Computed values

When an O atom (bonded to 1 In, 1 Ga and 1 Zn; 2.88 Å from the defect) at an O vacancy holding one H (charge -1; as H on metal; the missing O was bonded to 1 In, 1 Ga and 1 Zn; nearest metals In at 1.7 Å, Ga at 1.8 Å, Zn at 2.1 Å, Zn at 2.8 Å and Ga at 3.1 Å) in amorphous InGaZnO4 (cooled at 3 K/ps) is calculated with HSE06 on r²SCAN geometries (remark: such values missed their lab check; a learned potential made the glass; metals trap two of the electrons, and in HSE06 such forms are almost never as stable as charge +1), the C_Q (e²qQ/h) of ¹⁷O is 3.50 MHz.